First-principles data

Crystal & Symmetry & System & Functional & Remark & ΔE$_{f}$ [eV] \\
\hline
orthorhombic Ag$_{3}$Sr$_{5}$ & Fmmm, no. 69 & neutral strontium interstitial (Sr$_{\mathrm{i}}$), 32-atom cell, Sr-rich & r2SCAN meta-GGA & - & 1.59 \\
tetragonal Mg$_{5}$O$_{6}$Zn & P4/mmm, no. 123 & neutral zinc on the magnesium site (Zn$_{\mathrm{Mg}}$) (site 1 of 3), 48-atom cell, from the pure elements & r2SCAN meta-GGA & - & 2.85 \\
CaH2ZnSiO5 & Cc & neutral Si vacancy, 40-atom cell, from the pure elements & r2SCAN meta-GGA & - & 13.39 \\
orthorhombic SbZr & Cmcm, no. 63 & neutral vacancy on the zirconium sublattice (V$_{\mathrm{Zr}}$) (10-fold site), 36-atom cell, Sb-rich & PET-OMat-S (machine-learned potential) & - & 1.36 \\
VS & P-6m2 & neutral V vacancy, 36-atom cell, S-rich & r2SCAN meta-GGA & - & -1.21 \\
monoclinic SSeZn$_{2}$ & Pm, no. 6 & neutral vacancy on the zinc sublattice (V$_{\mathrm{Zn}}$) (site 2 of 6), 24-atom cell, from the pure elements & MS0 & doubtful: it includes the strain energy of another functional's geometry & 3.86 \\
orthorhombic BiCs$_{4}$Cu$_{2}$Sb & Amm2, no. 38 & neutral vacancy on the antimony sublattice (V$_{\mathrm{Sb}}$), 32-atom cell, from the pure elements & DFT (PBEsol) & - & 2.82 \\
rhombohedral C$_{4}$NbTi$_{2}$W & R$\bar{3}$m, no. 166 & neutral vacancy on the tungsten sublattice (V$_{\mathrm{W}}$), 32-atom cell, from the pure elements & MACE-MPA-0 (machine-learned potential) & - & 4.12 \\
rhombohedral double perovskite Ba$_{2}$BiO$_{6}$Ta & - & neutral vacancy on the oxygen sublattice (V$_{\mathrm{O}}$), 40-atom cell, from the pure elements & HSE06 hybrid DFT & doubtful: it includes the strain energy of another functional's geometry & 4.25 \\
rhombohedral Co$_{3}$RhSb$_{12}$ & R$\bar{3}$, no. 148 & neutral rhodium on the cobalt site (Rh$_{\mathrm{Co}}$), 32-atom cell, from the pure elements & HSE06 hybrid DFT & doubtful: it includes the strain energy of another functional's geometry & -1.67 \\
Rh5Ga2Ge & Pbam & neutral Ga-on-Rh antisite (next to 4 Ga, 1 Ge and 8 Rh), 32-atom cell, from the pure elements & PET-OMAD-S (machine-learned potential) & - & -0.23 \\
orthorhombic Hf$_{2}$InZn$_{3}$ & Fmmm, no. 69 & neutral vacancy on the hafnium sublattice (V$_{\mathrm{Hf}}$) (next to 2 Hf, 2 In and 10 Zn), 36-atom cell, from the pure elements & DFT (PBEsol) & - & 2.28 \\
Mg3La4Ag & P4/mmm & neutral La-on-Mg antisite (14-fold site), 32-atom cell, from the pure elements & HSE06 hybrid DFT & doubtful: it includes the strain energy of another functional's geometry & 0.82 \\
KGeH3 & Pmn21 & neutral Ge vacancy, 40-atom cell, from the pure elements & DFT-LDA & doubtful: it includes the strain energy of another functional's geometry & 1.33 \\
Sn3Ge2Si2 & P1 & neutral Ge vacancy (site 2 of 4), 28-atom cell, from the pure elements & DFT-LDA & doubtful: it includes the strain energy of another functional's geometry & 1.76 \\
rhombohedral CaMoO$_{6}$Sc$_{2}$ & R3, no. 146 & neutral calcium on the scandium site (Ca$_{\mathrm{Sc}}$) (site 1 of 2), 40-atom cell, from the pure elements & r²SCAN+rVV10 & - & 0.84 \\